First-principles data

| formula | symmetry | case | method | remark | isotropic hyperfine interaction with the ²⁹Si nucleus [MHz] | b(²⁹Si) (A∥ = a + 2b) [MHz] |
|---|---|---|---|---|---|---|
| diamond cubic Si | Fd-3m | Sc on Si's site, charge 0, spin 1/2, about Cs symmetry, nucleus: Si with 4 Si at 2.35 to 2.36 Å, 7.19 Å from the atom with the most spin | HSE06 hybrid DFT | sensitive to the k-mesh; the isotropic part lacks core polarization | -3.90 | -1.17 |